Simulation summary

Task: estimate the r2SCAN, against HSE06's band edges result for B-site Be in B1 C4 Cu1 N4 [P$\bar{4}$3m, No. 215].
Answer: defect's deepest level, from the nearer band edge 1.51 eV, defect's acceptor level, above the valence-band top 1.51 eV, defect's classical barrier to capture 2.91 eV and peak energy of the acceptor's emission 2.69 eV

Q: What does r2SCAN meta-GGA give for Sc4TaN5 [I4/m]?
A: The shear modulus is 186 GPa and the Young's modulus is 444 GPa.

Task: estimate the HSE06 hybrid DFT result for La2FeCrO6 [P21/c].
Answer: volume 11.9 Å³ per atom

Q: What does r2SCAN meta-GGA give for the (100) surface of Hf5CoSb2 [I4/mcm]?
A: The work function is 4.21 eV.